According to HSE06+D3(BJ), an O vacancy near the interface of amorphous HfO2 on monolayer WSe2 (6.3 Å into the amorphous HfO2 from interface 2, at a site bonded to 3 Hf) (remark: one site in one model; a metastable level; the glass itself may hold the carrier; this method missed its lab check) has a trap energy above the valence band of 1L WSe2, +1/0 transition of 1.34 eV, a transition level below conduction band of monolayer WSe2 (+1/0) of 0.41 eV, a +1/0 trap level above the valence band edge of amorphous HfO2 of 3.65 eV and an E_C − E_t (+1/0, a-HfO2) of 1.91 eV.